Calculated properties

At the GGA-PBE level, ordered Hf0.5Zr0.5S2 (I-4m2) shows a lowest optical phonon at the zone centre (negative if imaginary) of 36.77 cm⁻¹.

At the GFN1-xTB (tight binding) level, B3P2As (Cm) shows a lowest optical phonon at the zone centre (negative if imaginary) of 137.4 cm⁻¹.

At the GGA-PBEsol level, LaYH6O6 (P-6) shows a lowest optical phonon at the zone centre (negative if imaginary) of -195.9 cm⁻¹, a mean electronic relative permittivity of 3.484, a long-wavelength refractive index (mean over directions) of 1.867 and a birefringence (extraordinary less ordinary index) of 0.072.

At the GGA-PBEsol level, MgCd2S2Se (P3m1) (-1.6% biaxial strain in the (11-20) plane) shows a lowest optical phonon at the zone centre (negative if imaginary) of 31.54 cm⁻¹.

At the PET-OMAD-S (machine-learned potential) level, ordered MgZr0.5Ti0.5S3 (R3) (-1% uniaxial strain along [11-20]) shows a lowest optical phonon at the zone centre (negative if imaginary) of 93.12 cm⁻¹.

According to r²SCAN, NaNbS2 (P63/mmc) has a lowest optical phonon at the zone centre (negative if imaginary) of 55.58 cm⁻¹.

At the GFN1-xTB (tight binding) level, NbW3S8 (P-6m2) shows a lowest optical phonon at the zone centre (negative if imaginary) of 12.33 cm⁻¹.

At the GGA-PBEsol level, NbGa2 (P6/mmm) shows a lowest optical phonon at the zone centre (negative if imaginary) of 82.54 cm⁻¹.